GFN1-xTB (tight binding) run on Ge1 Si1 (#164) finished: volume = 23.1 Å³/atom
DFT-PBEsol run on 1T-NbTe2 (#164) finished: bulk modulus = 41 GPa